At the MACE-MPA-0 (machine-learned potential) level, scheelite-type KTcO$_{4}$ (remark: without LO-TO splitting) shows a highest optical phonon frequency at Γ of 911 cm^-1. At the rev-vdW-DF2 level, B$_{3}$N$_{2}$P (Cm, #8) (remark: without LO-TO splitting) shows a highest optical phonon frequency at Γ of 1186 cm^-1. At the DFT-r2SCAN level, CdHg$_{3}$S$_{3}$Se (Amm2, #38) (remark: without LO-TO splitting) shows a highest optical phonon frequency at Γ of 278 cm^-1. According to DFT-r2SCAN, SiGe$_{3}$ (P$\bar{4}$m2, #115) (remark: without LO-TO splitting) has a highest optical phonon frequency at Γ of 405 cm^-1. According to PET-OMat-S (machine-learned potential), NaCl-type LaP (remark: without LO-TO splitting) has a highest optical phonon frequency at Γ of 141 cm^-1. At the DFT-r2SCAN level, Pt$_{2}$AgZn (P4/mmm, #123) (remark: without LO-TO splitting) shows a highest optical phonon frequency at Γ of 214 cm^-1. At the PET-OMAD-S (machine-learned potential) level, P3Sb (Pm) (remark: without LO-TO splitting) shows a highest optical phonon frequency at Γ of 385 cm^-1. At the rev-vdW-DF2 level, MgSnO3 (R3m) (+1% biaxial strain in the (0001) plane) (remark: without LO-TO splitting) shows a highest optical phonon frequency at Γ of 660 cm^-1.